Computed values

| formula | space group | system | method | calculated smallest direct gap [eV] |
|---|---|---|---|---|
| monoclinic In₂Ga₃AlN₆ | Cm | +1.5% (001) biaxial strain | LDA | 1.040 |